Calculated properties

Q: What does DD-r²SCAN give for a C-for-N substitution in zinc blende boron nitride (ground-state configuration in each charge state) (remark: not checked against measurements)?
A: The charge-state -1 relaxation volume, Fermi level pinned to the valence band edge is 2.2 Å³, the defect relaxation volume in charge state -1 at EF = E_CBM is 1.6 Å³, the rate of change of the formation energy with equibiaxial tensile strain in (001), charge -1, Fermi level at the top of the valence band is -88 meV/% and the strain coefficient of the formation energy for uniaxial stress along [110], tension positive, charge state q = -1, EF = VBM is -45 meV/%.

Task: estimate the r²SCAN+rVV10 result for SiH2(NMe2)2 adsorbed on Si0.5Ge0.5(100)-(2×1), with one H on each dimer atom (adsorbed without dissociation, 0.82/nm²) (remark: one random arrangement of the alloy).
Answer: d_min(Si_ads···H_surf), nonbonded 2.89 angstrom

Q: What does DFT-HSE06 give for an O vacancy (charge +1; the missing O was bonded to 1 In, 1 Ga and 1 Zn; nearest metals In at 1.8 Å, Zn at 2.0 Å, Ga at 2.8 Å, In at 3.6 Å and Zn at 4.0 Å) in low-density amorphous InGaZnO₄ (4.75 g/cm³) (remark: not checked against measurements; a learned potential made the glass)?
A: The energy measured from the midpoint of the two neighbouring charge states' energies (never thermodynamically stable if positive) is 0.53 eV.

Task: estimate the DFT-r2SCAN result for Ag at the coincidence interface of Cu(111) with bcc Ta(110) (most stable site, one solute atom per 0.78 nm², matched at 14:10 surface cells, rotated by 10.2°, Ta strained by 3.1% and -2.7%) (remark: an idealized interface, with no sites tried inside the Ta).
Answer: distance between the silver solute and its closest copper neighbor 2.56 angstrom, atoms-in-molecules (AIM) charge of the Ag solute atom -0.18 e and Voronoi volume VV of solute Ag 12.8 Å³

Q: What does PBE0-D3(BJ)//ωB97X-D3(BJ) give for the vapor-phase elimination of atomic H from HO₂ to give O₂ (parent molecule: hydroperoxyl radical) (remark: not checked against measurements)?
A: The D_0 is 1.92 eV.

Task: estimate the rev-vdW-DF2 result for solid B3N3H12 (SMILES [BH2-]1[NH2+][BH2-][NH2+][BH2-][NH2+]1) (molecular crystal, space group Pbcm, 4 formula units per primitive cell) (remark: this method missed its lab check on differences between like compounds; probably too high, as the crystal has no thermal expansion or disorder).
Answer: S_gas − S_solid at 298 K and 1 bar 188 J/(mol K)

Task: estimate the DFT-r2SCAN result for the H–C complex (Hᵢ–C_Si) in 4H-carborundum in P6₃mc (4H polytype, charge -1, Cs symmetry, atom: the defect's C, with 1 H and 3 C as neighbours).
Answer: highest single-atom vibrational wavenumber with all other atoms frozen 960 cm^-1, ν̃_E (intermediate-stiffness axis, all other atoms fixed) 714 cm^-1 and lowest principal Einstein frequency of the atom with the rest of the lattice held fixed 711 cm^-1

Q: What does ωB97M-V//r²SCAN+rVV10 give for HCOOH adsorbed on H-terminated Si(110), with one H on each top Si atom (coverage 0.80 per nm², reacted: CH3O2 (with H from the surface, on Si)) (remark: not checked against measurements; other products may be lower)?
A: The adsorption energy with surface reaction, referenced to the gas-phase molecule (exothermic negative) is -1.14 eV.

Q: What does HSE06 on r²SCAN geometries give for an In atom (neighbours O at 2.09, 2.10, 2.12, 2.17 and 2.33 Å; nearest metal Ga at 3.14 Å; 2.46 Å from the defect) at an O vacancy (charge +1; the missing O was bonded to 3 In and 2 Zn; nearest metals In at 2.4 Å, Zn at 2.4 Å, In at 2.5 Å, Zn at 2.5 Å and In at 2.6 Å) in amorphous mixed oxide of indium, gallium and zinc in the atomic proportions 4:1:1 (remark: not checked against measurements; a learned potential made the glass; it may ionize in a larger cell; this method's Ga and In couplings were 30 to 70% too small in two measured radicals; the isotropic part lacks core polarization; this form is never the stable one in HSE06)?
A: The A_iso(¹¹⁵In) is 191 MHz, the smallest-magnitude principal value of the ¹¹⁵In hyperfine tensor is 186 MHz, the principal hyperfine parameter Aii of ¹¹⁵In (second largest in magnitude) is 186 MHz and the largest-magnitude eigenvalue of the In-115 hyperfine matrix is 200 MHz.

Q: What does a mean-field microkinetic model on rev-vdW-DF2 (worse than guessing on published processes) give for NiAl-on-NiAl(110) thermal ALD (Al/Ni-terminated starting surface, NiCl₂ pulse, then Al(CH₃)₃ pulse, then H₂ pulse) (doses: 10 Pa for 2 s then 100 Pa for 10 s then 100 Pa for 10 s, with 5 s purges) (remark: this model missed its lab check; growth from the precursor alone may be false; self-limited growth, off the film's composition; growth may be false, as a reactant would probably just condense)?
A: The net Al atom uptake per ALD cycle at 100 °C is 0.00 atoms/nm², the net Ni atom uptake per ALD cycle at 100 °C is 4.3 atoms/nm², the net Al atom uptake per ALD cycle at 200 °C is 0.00 atoms/nm² and the net Ni atom uptake per ALD cycle at 200 °C is 4.5 atoms/nm².

Task: estimate the r²SCAN+rVV10 result for an initially bare amorphous Al₂O₃ slab with 7.2 O/nm² removed and 2 Cl added in place of each (cell area 1.11 nm²) (remark: a rebuilt layer, which a real surface needn't reach; one patch of a glass that a learned potential made).
Answer: ⟨q_Bader⟩ before modification, lifted surface Al bonded to 4 added Cl 2.58 e and average Bader charge after modification on lifted surface Al bonded to 4 added Cl 2.47 e

Q: What does DFT-r2SCAN give for wurtzite-type AlN with magnesium substituted on 8.33% and titanium on 8.33% of the cation sites (0 GPa, one Al₄₀Mg₄Ti₄N₄₈ quasirandom supercell, spatially uniform +P to −P switching through P6_3/mmc) (remark: not checked against measurements)?
A: The activation barrier for ferroelectric switching is 152.5 meV per formula unit, the energy of the switched state relative to the initial state, with the dopant sites unchanged is 5.8 meV per formula unit and the ½ΔP on switching, c-axis component is 128.9 μC cm⁻².

Task: estimate the scalar-relativistic r²SCAN result for the isolated neutral Zn–Br diatomic system (most stable electronic state found).
Answer: HOMO energy at 1.2 Å -3.94 eV, HOMO energy at 1.3 Å -4.22 eV, HOMO energy at 1.4 Å -4.46 eV, HOMO energy at 1.5 Å -4.67 eV, HOMO energy at 1.6 Å -4.85 eV and HOMO energy at 1.8 Å -5.20 eV

Q: What does HSE06-D3(BJ)//r²SCAN+rVV10 give for the reaction CH3* → CH3(g) (desorption of a radical) at a surface Ga atom on otherwise clean GaAs(001)-c(4×4)α (a neighbouring As bears nothing, the dimer is the middle one of its block, 1.28 nm² cell) (remark: not checked against measurements; its electronic state is in doubt)?
A: The energy change on desorption is 1.78 eV.

Q: What does B3LYP-D4/C-PCM with no outer waters give for C₃H₄O₃(2−) (solvent: water) (singlet; ligand, in any protonation state: L-lactate)?
A: The highest normal-mode frequency (harmonic) is 3094 cm^-1.

Task: estimate the r²SCAN with HSE06 band edges result for a Ta-for-Al substitution in Y₃Al₅O₁₂ garnet (substitutional site 16a, coordination number 6 with O ligands, mean bond length at the site 1.92 Å) (remark: such peaks were too low in GaN).
Answer: luminescence band maximum for radiative capture of a hole by the defect with charge +1 3.47 eV